Task: estimate the PET-OMAD-S (machine-learned potential) result for MgCdZnO3 (space group P63mc).
Answer: volume 13.2 Å³ per atom